Calculated properties

ScSn3As4 in Pm-3m by PBE -> ΔH_f -0.31 eV/atom
CoFeNiTi in P4mm, tetragonal by PBE -> ΔH_f -0.18 eV/atom
In4GaAlAs6 in Cm by LDA -> ΔH_f -0.28 eV/atom
PbSb2P2I2 in R3m by LAK (remark: doubtful: it includes the strain energy of another functional's geometry) -> ΔH_f 0.15 eV/atom
ZnMn2Te4 in Fd-3m by PBE -> ΔH_f -0.24 eV/atom
Ta3V2N5 in Amm2 by LDA -> ΔH_f -1.50 eV/atom
ordered GeS0.5Se0.25Te0.25 in Pmm2, orthorhombic by rev-vdW-DF2 -> ΔH_f -0.20 eV/atom
S4SnTi in P3m1, trigonal by PBE+D3(BJ) -> ΔH_f -0.93 eV/atom